HSE06 run on amorphous InGaZn4O7 with an amorphous Al2O3 overlayer, In atom (bonded to 5 O at 2.04 to 2.40 Å; 6.6 Å into the amorphous InGaZn4O7 from the interface) in a stack (remark: one small model of the interface) finished: intrinsic-atomic-orbital (IAO) charge of In (ground state) = 1.08 e
HSE06 run on coherently strained In0.5Al0.5As on In0.5Ga0.5As(001), In atom (bonded to 4 As at 2.62 Å; 8.1 Å into the In0.5Ga0.5As from the interface) in a stack (remark: one small model of the interface; the alloy is an ordered stand-in) finished: intrinsic-atomic-orbital (IAO) charge of In (ground state) = 0.24 e